DFT results

We ran ωB97M-V/SMD//B3LYP-D4 on the wet chemical oxidation of the Si-Ge bond in SiGe (cluster model SiF3-GeH3) by HO2⁻ in water (reactants plus 3 explicit H2O, etchant conc. 1 M, multistep oxidative route) (remark: this method missed its lab check; no saddle was found, so a constrained structure stands in for it) and found that its electronic energy of the first transition state (Si-O bond formation) relative to the separated reactants is -25.6 kJ mol⁻¹. When near-interface O vacancy in Si4O5N2/Si(001) (z = 2.7 Å into a-Si4O5N2 (z = 0 at interface 2), bonding neighbors: 2 Si) is calculated with HSE06 (remark: one site in one model; one charge is only metastable; a lower state of another sort isn't counted; this method missed its lab check), the offset ΔQ of the potential energy minima in the configuration coordinate diagram, +2/+1 is 3.1 amu^½ Å. When Mn substituting for Si in orthorhombic NiSi (space group Pnma, No. 62) (rich limits from the elemental reference phases or the onset of spontaneous vacancy formation, neglecting secondary compound phases) is calculated with optB86b-vdW on r2SCAN geometries (remark: not checked against measurements), the solution energy of Mn under Ni-rich conditions, relative to bulk Mn is 0.38 eV and the solution energy of Mn under Si-rich conditions, relative to bulk Mn is 1.36 eV. When the gas-phase reaction SeH(NEt2) → SeH + NEt2 is calculated with ωB97M-V//PBE0-D3(BJ) (remark: not checked against measurements), the bond strength as the dissociation enthalpy at T = 298 K is 193.0 kJ mol⁻¹, the G(products) − G(reactants) at 298 K and 1 bar is 144 kJ mol⁻¹, the G(products) − G(reactants) at 500 K and 1 bar is 111 kJ mol⁻¹ and the G(products) − G(reactants) at 700 K and 1 bar is 79 kJ mol⁻¹. When an O atom (bonded to 3 In and 1 Ga; 3.37 Å from the defect) at an O vacancy (charge 0; the missing O was bonded to 3 In; nearest metals In at 1.7 Å, In at 1.9 Å, In at 2.6 Å, Ga at 3.4 Å and Ga at 3.5 Å) in amorphous In-Ga oxide (In:Ga = 1:1) is calculated with r2SCAN (remark: not checked against measurements; a learned potential made the glass; with the core hole its sign may differ), the initial-state oxygen 1s core-electron binding energy minus its mean value in the film without defects is 0.40 eV and the O 1s binding energy shift in the initial-state approximation, relative to the same atom without the defect is 0.08 eV. We ran r2SCAN on r2SCAN+rVV10 geometries on an O atom (bonded to H and C) of intact adsorbed EtCOOH on clean α-Al2O3(0001) (θ = 0.73 nm⁻²) (remark: at best metastable, as a reacted form is lower; less sure, as electrons probably drifted into a level that the hole pulls down) and found that its final-state Bader charge of O, including the core-hole charge is -0.73 e and its screening electrons gained by the adsorbate with the core hole (Bader count, which overstates charge transfer) is 0.19. We ran rev-vdW-DF2//r2SCAN+rVV10 on atomic N adsorbed on fluorinated monoclinic ZrO2(-111), with 18.0 F per nm² (θ = 0.75 nm⁻²) (remark: not checked against measurements; distant slab atoms move, so it may depend on the cell's size; the surface is metastable, as it has a lower form; a bond of the surface opens) and found that its ΔE_ads (negative means binding) is -1.17 eV and its adsorption energy E_ads, with ½ E(N2) as the adsorbate reference is 3.98 eV. We ran harmonic transition-state theory on r2SCAN+rVV10//rev-vdW-DF2 on the reaction Al(N(CH3)2)Cl* → AlCl* + N(CH3)2* on Al/Ir-terminated IrAl(110) (remark: the same calculation in rev-vdW-DF2 missed its lab check on barriers) and found that its log10 of the forward rate constant in s⁻¹ at 200 °C is 4.6, its log10 of the forward rate constant in s⁻¹ at 300 °C is 6.0, its log10 of the forward rate constant in s⁻¹ at 400 °C is 7.0 and its log10 k_b (s⁻¹ per site, unit coverages) at 300 °C is 9.7. We ran transition-state theory on HSE06//r2SCAN+rVV10 with r2SCAN+rVV10's prefactor on a single adatom of H on a one-layer-thick WSe2 sheet (remark: the same calculation in r2SCAN+rVV10 missed its lab check on barriers) and found that its site-to-site jump frequency per path along the easiest direction at 25 °C is 2.5e-10 s⁻¹, its site-to-site jump frequency per path along the easiest direction at 100 °C is 9.6e-06 s⁻¹, its site-to-site jump frequency per path along the easiest direction at 250 °C is 1.7 s⁻¹ and its site-to-site jump frequency per path along the easiest direction at 400 °C is 1500 s⁻¹. When an O atom (bonded to 1 In, 1 Ga and 2 Zn; 2.80 Å from the defect) at an O vacancy holding one H (charge -1; as H on metal; the missing O was bonded to 1 In, 1 Ga and 1 Zn; nearest metals In at 2.0 Å, Zn at 2.1 Å, Ga at 2.6 Å, Ga at 3.2 Å and Zn at 3.5 Å) in amorphous phase of In-Ga-Zn-O with 1:2:1 cation stoichiometry is calculated with LAK on r2SCAN geometries (remark: such values missed their lab check; a learned potential made the glass; metals trap two of the electrons, and in HSE06 such forms are almost never as stable as charge +1; includes a lasting rearrangement of the glass), the ¹⁷O NMR quadrupolar coupling parameter C_Q is 3.20 MHz. When the reaction SiHCl3(g) → SiHCl2* + Cl* (dissociative adsorption) at the two atoms of one dimer (bare Si and bare Si) on otherwise H-covered Si0.5Ge0.5(001)-2×1, strained to the lattice of Si (−2.0%) (2.36 nm² cell) is calculated with RPBE//r2SCAN+rVV10 (remark: not checked against measurements; one random arrangement of the alloy), the E_ads before reaction (negative = bound) is 0.29 eV and the reaction energy from separated reactants to product is -1.40 eV. We ran r2SCAN-D4/SMD//B3LYP-D4 on the aqueous cleavage of the Si-N bond of Si(CH3)(NH2)2-NHSiH3 (a cluster model of SiCN) by OH⁻ (3 further explicit waters, etchant at 1 mol/L, associative path) (remark: this method missed its lab check) and found that its Gibbs free energy of association of the separated reactants into the reactant complex at 25 °C is 22.8 kJ mol⁻¹, its G(TS1) − G(separated reactants) for Si–O formation at 25 °C is 61.5 kJ mol⁻¹, its G_rel of the intermediate (adduct, 25 °C, separated reactants as reference) is 49.5 kJ mol⁻¹, its free energy of the second transition state (Si–N bond breaking and hydrogen transfer) with respect to the isolated reactants at 25 °C is 63.6 kJ mol⁻¹ and its relative free energy of the product complex (PC) at 25 °C, with the sum of the isolated reactants set to zero is -27.9 kJ mol⁻¹. We ran HSE06 on r2SCAN geometries on rhombohedral InGaZnO4 (R3m) with La substituting for 25% of the Zn (3.1×10²¹ dopants per cm³) (periodically doped crystal, Ga and Zn segregated by layer, neutral dopants, cell held at the pristine r2SCAN size and shape, no spin-orbit interaction) (remark: not checked against measurements) and found that its number of conduction electrons per impurity atom is 1 and its calculated bandgap of the undoped material is 2.996 eV. We ran transition-state theory on rev-vdW-DF2//r2SCAN+rVV10 on RuO4 adsorbed on a full inhibitor layer of HCOOH (bound by HCOOH → CHO2* + ½ H2; 6.7 per nm²), less one molecule per cell, on clean (111) surface of copper (lateral cell area 1.48 nm², under 10 Pa of gas) (remark: not checked against measurements; with estimated vibrations) and found that its base-10 logarithm of the equilibrium fractional coverage of the intact adsorbate at 250 °C, without reactions is 0.0. When the reaction Si-O + NH3 → Si-NH2 + H-O of one molecule with one Si-O bond in organosilicate glass (SiCOH) with two methyl groups to three Si (modelled as Si27C18O45H54) (at one 1.63 Å bond picked for a low transition state, with the attacked Si bonded to 4 O, and the leaving O to 2 Si at an angle of 126° to the bond, in the product) is calculated with r2SCAN+rVV10 (remark: the glass is a bond-switching model), the Bader charge on Si at the site of attack is 3.23 e, the Bader charge of the leaving oxygen is -1.48 e, the Bader charge on the N atom of the molecule is -1.62 e and the AIM charge on the hydrogen atom being transferred is 0.64 e. When RuO4 adsorbed on a full inhibitor layer of CF3COOH (bound by CF3COOH + OH* → C2O2F3* + H2O; 3.4 per nm²), less one molecule per cell, on amorphous SiO2 with 4.1 OH per nm² (1.45 nm² cell) is calculated with transition-state theory on rev-vdW-DF2//r2SCAN+rVV10 (remark: not checked against measurements; one patch of a glass that a learned potential made; the slab has a lower form; with estimated vibrations), the Arrhenius E_a for molecular desorption at 250 °C is 0.26 eV, the log10(k_des/s⁻¹) for molecular desorption at 150 °C is 12.2 and the log10(k_des/s⁻¹) for molecular desorption at 250 °C is 12.9.